{"formula": "protolytic elimination of HCl from SnClI + HI to form SnI2 in the gas phase", "xc": "transition-state theory with Eckart tunneling on r2SCAN-D4//ωB97X-D3(BJ)", "remark": "the same calculation in ωB97M-V missed its lab check on rates; overstated, as the saddle lies below the reactants", "log10 k at 100 °C (high-pressure limit, k in cm³ molecule⁻¹ s⁻¹)": -10.3, "log10 k at 200 °C (high-pressure limit, k in cm³ molecule⁻¹ s⁻¹)": -10.9, "log10 k at 300 °C (high-pressure limit, k in cm³ molecule⁻¹ s⁻¹)": -11.3, "log10 k at 400 °C (high-pressure limit, k in cm³ molecule⁻¹ s⁻¹)": -11.6}
{"formula": "gas-phase protonolysis Si(CH3)3(N(CH3)2) + PH3 → CH3Si(CH3)2PH2 + HN(CH3)2", "xc": "transition-state theory with Eckart tunneling on CCSD(T)//ωB97X-D3(BJ)", "remark": "the same calculation in ωB97M-V missed its lab check on rates", "log10 k at 100 °C (high-pressure limit, k in cm³ molecule⁻¹ s⁻¹)": -34.9, "log10 k at 200 °C (high-pressure limit, k in cm³ molecule⁻¹ s⁻¹)": -30.5, "log10 k at 300 °C (high-pressure limit, k in cm³ molecule⁻¹ s⁻¹)": -27.6, "log10 k at 400 °C (high-pressure limit, k in cm³ molecule⁻¹ s⁻¹)": -25.5}
{"formula": "the gas-phase protolysis RuCl2(CO)3 + HI → RuClI(CO)3 + HCl", "xc": "transition-state theory with Eckart tunneling on ωB97M-V//ωB97X-D3(BJ)", "remark": "this method missed its lab check on rates; in ωB97M-V at 300 °C it's limited by collisions, so only an upper bound; overstated, as the saddle lies below the reactants", "log10 k at 100 °C (high-pressure limit, k in cm³ molecule⁻¹ s⁻¹)": -9.6, "log10 k at 200 °C (high-pressure limit, k in cm³ molecule⁻¹ s⁻¹)": -9.6, "log10 k at 300 °C (high-pressure limit, k in cm³ molecule⁻¹ s⁻¹)": -9.5, "log10 k at 400 °C (high-pressure limit, k in cm³ molecule⁻¹ s⁻¹)": -9.5}
{"formula": "gas-phase ligand-exchange reaction ReCl5 + SiH(CH3)3 → ReHCl4 + SiCl(CH3)3", "xc": "transition-state theory with Eckart tunneling on PW6B95-D3(BJ)//ωB97X-D3(BJ)", "remark": "not checked against measurements; strong spin-orbit coupling is left out", "log10 k at 100 °C (high-pressure limit, k in cm³ molecule⁻¹ s⁻¹)": -16.6, "log10 k at 200 °C (high-pressure limit, k in cm³ molecule⁻¹ s⁻¹)": -16.2, "log10 k at 300 °C (high-pressure limit, k in cm³ molecule⁻¹ s⁻¹)": -15.9, "log10 k at 400 °C (high-pressure limit, k in cm³ molecule⁻¹ s⁻¹)": -15.7}
{"formula": "gas-phase ligand-exchange reaction Sn(C2H5)Cl3 + Zn(C2H5)2 → Sn(C2H5)2Cl2 + Zn(C2H5)Cl", "xc": "transition-state theory with Eckart tunneling on PW6B95-D3(BJ)//ωB97X-D3(BJ)", "remark": "not checked against measurements", "log10 k at 100 °C (high-pressure limit, k in cm³ molecule⁻¹ s⁻¹)": -18.8, "log10 k at 200 °C (high-pressure limit, k in cm³ molecule⁻¹ s⁻¹)": -18.3, "log10 k at 300 °C (high-pressure limit, k in cm³ molecule⁻¹ s⁻¹)": -17.9, "log10 k at 400 °C (high-pressure limit, k in cm³ molecule⁻¹ s⁻¹)": -17.7}
{"formula": "gas-phase abstraction Pt(CH3)2(cod) + O → Pt(cyclo[CH2CH2CHCHCH2CHCHCH])(CH3)2 + OH", "case": "cod: 1,5-cyclooctadiene", "xc": "transition-state theory with Eckart tunneling on ωB97M-V//ωB97X-D3(BJ)", "remark": "not checked against measurements; overstated, as the saddle lies below the reactants", "log10 k at 100 °C (high-pressure limit, k in cm³ molecule⁻¹ s⁻¹)": -9.4, "log10 k at 200 °C (high-pressure limit, k in cm³ molecule⁻¹ s⁻¹)": -9.6, "log10 k at 300 °C (high-pressure limit, k in cm³ molecule⁻¹ s⁻¹)": -9.9, "log10 k at 400 °C (high-pressure limit, k in cm³ molecule⁻¹ s⁻¹)": -10.2}
{"formula": "gas-phase ligand-exchange reaction SiH2F2 + AlH3 → SiH3F + AlH2F", "xc": "transition-state theory with Eckart tunneling on ωB97M-V//ωB97X-D3(BJ)", "remark": "not checked against measurements; overstated, as the saddle lies below the reactants", "log10 k at 100 °C (high-pressure limit, k in cm³ molecule⁻¹ s⁻¹)": -12.5, "log10 k at 200 °C (high-pressure limit, k in cm³ molecule⁻¹ s⁻¹)": -12.6, "log10 k at 300 °C (high-pressure limit, k in cm³ molecule⁻¹ s⁻¹)": -12.7, "log10 k at 400 °C (high-pressure limit, k in cm³ molecule⁻¹ s⁻¹)": -12.7}
{"formula": "protolytic elimination of H2 from SiH2I2 + HBr to form SiHBrI2 in the gas phase", "xc": "transition-state theory with Eckart tunneling on ωB97M-V//ωB97X-D3(BJ)", "remark": "this method missed its lab check on rates", "log10 k at 100 °C (high-pressure limit, k in cm³ molecule⁻¹ s⁻¹)": -34.9, "log10 k at 200 °C (high-pressure limit, k in cm³ molecule⁻¹ s⁻¹)": -30.3, "log10 k at 300 °C (high-pressure limit, k in cm³ molecule⁻¹ s⁻¹)": -27.2, "log10 k at 400 °C (high-pressure limit, k in cm³ molecule⁻¹ s⁻¹)": -25.0}
{"formula": "reaction VCl4(g) + SiH4(g) → V(SiH3)Cl3(g) + HCl(g)", "xc": "transition-state theory with Eckart tunneling on r2SCAN-D4//ωB97X-D3(BJ)", "remark": "not checked against measurements", "log10 k at 100 °C (high-pressure limit, k in cm³ molecule⁻¹ s⁻¹)": -33.7, "log10 k at 200 °C (high-pressure limit, k in cm³ molecule⁻¹ s⁻¹)": -29.1, "log10 k at 300 °C (high-pressure limit, k in cm³ molecule⁻¹ s⁻¹)": -26.1, "log10 k at 400 °C (high-pressure limit, k in cm³ molecule⁻¹ s⁻¹)": -23.9}
{"formula": "gas-phase protolysis Ni(CH2CHCH2)Cp + (CH3)2NNH2 → Ni(CH3N(CH3)NH)Cp + CH3CHCH2", "xc": "transition-state theory with Eckart tunneling on PW6B95-D3(BJ)//ωB97X-D3(BJ)", "remark": "the same calculation in ωB97M-V missed its lab check on rates", "log10 k at 100 °C (high-pressure limit, k in cm³ molecule⁻¹ s⁻¹)": -26.3, "log10 k at 200 °C (high-pressure limit, k in cm³ molecule⁻¹ s⁻¹)": -24.2, "log10 k at 300 °C (high-pressure limit, k in cm³ molecule⁻¹ s⁻¹)": -22.8, "log10 k at 400 °C (high-pressure limit, k in cm³ molecule⁻¹ s⁻¹)": -21.7}